Formula & Symmetry & Functional & Result \\
\hline
CoIr$_3$Si$_4$ & #6 & PET-OMat-S (machine-learned potential) & Voigt–Reuss–Hill shear modulus 94.03 GPa; E$_{Hill}$ 244.8 GPa; Hill-averaged Poisson ratio 0.302; polycrystalline P-wave velocity 5.425 km s⁻¹; polycrystalline shear wave velocity 2.891 km s⁻¹; elastic-constant Debye temperature T$_D$ 400.9 K \\
BeZnS$_2$ & #156 & MACE-MPA-0 (machine-learned potential) & Voigt–Reuss–Hill shear modulus 39.08 GPa; E$_{Hill}$ 100.7 GPa; stiffness matrix element C11 128.9 GPa; stiffness matrix element C12 53.52 GPa; stiffness matrix element C13 42.69 GPa; stiffness matrix element C33 183.5 GPa \\